Crystal  Symmetry  Case  Theory  Remark  Result
Si  -  pair made of substitutional zinc and substitutional zinc, ground-state configuration in each charge state  r2SCAN  the spin is unsure  relaxation volume (charge 0) 4.7 Å³; slope of the formation energy with tensile biaxial strain in the (001) plane (charge 0) -36 meV/%; slope of the formation energy with tensile strain under uniaxial stress along [110] (charge 0, minimum over orientations) -48 meV/%; slope of the formation energy with tensile strain under uniaxial stress along [110] (charge 0, maximum over orientations) 15 meV/%
wurtzite AlN  P63mc  Li on Al's site next to Mg on Al's site, in its lowest form at each charge  r2SCAN  the spin is unsure; not checked against measurements  relaxation volume (charge 0) 8.8 Å³; slope of the formation energy with tensile biaxial strain in the (001) plane (charge 0) -238 meV/%; slope of the formation energy with tensile strain under uniaxial stress along [100] (charge 0, minimum over orientations) -86 meV/%; slope of the formation energy with tensile strain under uniaxial stress along [100] (charge 0, maximum over orientations) -82 meV/%
hafnon (HfSiO$_4$)  -  pair made of titanium incorporated on the hafnium sublattice and fluorine incorporated on the oxygen sublattice, ground-state configuration in each charge state  DD-r²SCAN  not checked against measurements  relaxation volume (charge 0) -0.9 Å³
orthorhombic HfO$_2$  Pca2$_1$  pair made of a vacant oxygen site and yttrium incorporated on the hafnium sublattice, ground-state configuration in each charge state  HSE06  not checked against measurements  relaxation volume (charge 0) 4.2 Å³
cubic Co  Fm$\bar{3}$m  helium interstitial, FM state, most stable position, He 4-fold coordinated to Co  RPBE  rough, from a coarse k-mesh  relaxation volume 8.6 Å³
HfZrO4  Pc  Mg on Hf's site next to a vacancy of O, an ordered alloy, in its lowest form at each charge  HSE06  not checked against measurements  relaxation volume (charge 0) 0.3 Å³; slope of the formation energy with tensile biaxial strain in the (001) plane (charge 0) 56 meV/%; slope of the formation energy with tensile strain under uniaxial stress along [100] (charge 0) 32 meV/%
θ-Al$_2$O$_3$  C2/m  antimony interstitial, at the energy minimum of the migration path  PBEsol  not checked against measurements  relaxation volume (charge -1, Fermi level at the valence band top) 29.3 Å³; relaxation volume (charge -1, Fermi level at the conduction band bottom) 22.1 Å³
Pd2Si  P-62m  Pd vacancy, site of multiplicity 3 and symmetry m2m, lowest such form found  r2SCAN  the crystal distorts easily, so it may depend on the cell  relaxation volume (108-site supercell) -2.7 Å³
rhombohedral perovskite LaAlO$_3$  -  arsenic interstitial, at the energy minimum of the migration path  PBEsol  rough, as the host's stress is far from linear; depends on the cell's size; a rival form or path lies close; not checked against measurements  relaxation volume (charge -1, Fermi level at the valence band top) 33.0 Å³; relaxation volume (charge -1, Fermi level at the conduction band bottom) 34.1 Å³
4H-SiC  -  pair made of scandium incorporated on the silicon sublattice and nitrogen incorporated on the carbon sublattice, ground-state configuration in each charge state  HSE06  not checked against measurements  relaxation volume (charge 0) 6.4 Å³; slope of the formation energy with tensile biaxial strain in the (001) plane (charge 0) -234 meV/%; slope of the formation energy with tensile strain under uniaxial stress along [100] (charge 0, minimum over orientations) -108 meV/%; slope of the formation energy with tensile strain under uniaxial stress along [100] (charge 0, maximum over orientations) -61 meV/%
cubic TaC  Fm$\bar{3}$m  argon interstitial, competing low-energy geometry, Ar_C plus the kicked-out C in an off-lattice position, Ar coordination: 6 Ta + 6 C, d(Ar–nearest ideal C site) = 0.40 Å  r2SCAN  rough, from a coarse k-mesh  relaxation volume 22.9 Å³
beta-Ga2O3  C2/m  Ca on Ga's site next to N on O's site, in its lowest form at each charge  DD-r²SCAN  not checked against measurements  relaxation volume (charge +3, Fermi level at the valence band top) 19.0 Å³; relaxation volume (charge +3, Fermi level at the conduction band bottom) 40.6 Å³
cubic BAs  F-43m  Zr on B's site next to a vacancy of B, in the lowest form on its migration path  PBEsol  a rival form or path lies close; not checked against measurements  relaxation volume (charge -2, Fermi level at the valence band top) 14.5 Å³; relaxation volume (charge -2, Fermi level at the conduction band bottom) 16.7 Å³
c-BN  -  palladium interstitial, at the energy minimum of the migration path  HSE06  not checked against measurements  relaxation volume (charge 0) 22.0 Å³
trigonal W$_2$C  P$\bar{3}$1m  oxygen trapped by the carbon vacancy, most stable C vacancy site, O with 4 W and 2 C neighbors  r2SCAN  rough, from a coarse k-mesh  relaxation volume 2.6 Å³
MgO  -  pair made of sodium incorporated on the magnesium sublattice and boron incorporated on the magnesium sublattice, ground-state configuration in each charge state  HSE06  not checked against measurements  relaxation volume (charge 0) 6.6 Å³; slope of the formation energy with tensile biaxial strain in the (001) plane (charge 0, minimum over orientations) -100 meV/%; slope of the formation energy with tensile biaxial strain in the (001) plane (charge 0, maximum over orientations) -80 meV/%; slope of the formation energy with tensile strain under uniaxial stress along [110] (charge 0, minimum over orientations) -76 meV/%; slope of the formation energy with tensile strain under uniaxial stress along [110] (charge 0, maximum over orientations) 0 meV/%
sinoite (Si$_2$N$_2$O)  -  pair made of phosphorus incorporated on the silicon sublattice and aluminum incorporated on the silicon sublattice, ground-state configuration in each charge state  HSE06  the pair may not be bound; not checked against measurements  relaxation volume (charge -2, Fermi level at the valence band top) 16.0 Å³; relaxation volume (charge -2, Fermi level at the conduction band bottom) -2.6 Å³; slope of the formation energy with tensile biaxial strain in the (001) plane (charge -2, Fermi level at the valence band top) -282 meV/%; slope of the formation energy with tensile strain under uniaxial stress along [100] (charge -2, Fermi level at the valence band top) -83 meV/%
GaAs  -  tantalum incorporated on the gallium sublattice, ground-state configuration in each charge state  HSE06  -  relaxation volume (charge 0) 7.8 Å³; slope of the formation energy with tensile biaxial strain in the (001) plane (charge 0) -40 meV/%; slope of the formation energy with tensile strain under uniaxial stress along [110] (charge 0) -20 meV/%
cubic NiAl  Pm$\bar{3}$m  helium interstitial, lowest-energy site, He coordinated by 1 Ni and 1 Al  r2SCAN  rough, from a coarse k-mesh  relaxation volume 10.3 Å³
zircon (ZrSiO$_4$)  -  pair made of nitrogen incorporated on the oxygen sublattice and fluorine incorporated on the oxygen sublattice, ground-state configuration in each charge state  r2SCAN  not checked against measurements  relaxation volume (charge 0) 3.1 Å³; slope of the formation energy with tensile biaxial strain in the (001) plane (charge 0) -50 meV/%; slope of the formation energy with tensile strain under uniaxial stress along [100] (charge 0, minimum over orientations) -47 meV/%; slope of the formation energy with tensile strain under uniaxial stress along [100] (charge 0, maximum over orientations) -1 meV/%
AlAs  -  pair made of the hydrogen interstitial and a vacant aluminum site, ground-state configuration in each charge state  HSE06  the spin is unsure; not checked against measurements  relaxation volume (charge 0) -1.3 Å³; slope of the formation energy with tensile biaxial strain in the (001) plane (charge 0) 7 meV/%; slope of the formation energy with tensile strain under uniaxial stress along [110] (charge 0, minimum over orientations) -13 meV/%; slope of the formation energy with tensile strain under uniaxial stress along [110] (charge 0, maximum over orientations) 20 meV/%
ZnO  -  pair made of lithium incorporated on the zinc sublattice and silver incorporated on the zinc sublattice, ground-state configuration in each charge state  r2SCAN  not checked against measurements  relaxation volume (charge -1, Fermi level at the valence band top) 1.6 Å³; relaxation volume (charge -1, Fermi level at the conduction band bottom) 0.0 Å³; slope of the formation energy with tensile biaxial strain in the (001) plane (charge -1, Fermi level at the valence band top) 12 meV/%; slope of the formation energy with tensile strain under uniaxial stress along [100] (charge -1, Fermi level at the valence band top, minimum over orientations) 0 meV/%; slope of the formation energy with tensile strain under uniaxial stress along [100] (charge -1, Fermi level at the valence band top, maximum over orientations) 5 meV/%
tetragonal GeO$_2$  -  chromium incorporated on the germanium sublattice, ground-state configuration in each charge state  DD-r²SCAN  not checked against measurements  relaxation volume (charge +1, Fermi level at the valence band top) -0.1 Å³; relaxation volume (charge +1, Fermi level at the conduction band bottom) 8.2 Å³
Ni2Al3  P-3m1  interstitial O next to a vacancy of Al, vacancy on the 2d Al site  r2SCAN  only metastable, as the same atoms are lower as a pair  relaxation volume (180-site supercell) 1.9 Å³; distance from the defect atom to the nearest Al atom 1.86 Å; distance from the O defect atom to the center of the vacant site 1.86 Å; Bader charge of the O defect atom -1.67 e